Simulation summary

## germanium, B_Ge-B_Ge
HSE06 hybrid DFT results
remark: shallow levels aren't counted
only stable charge: -2 e

## gallium arsenide, In_Ga-Mg_Ga
HSE06 hybrid DFT results
remark: shallow levels aren't counted
only stable charge: -1 e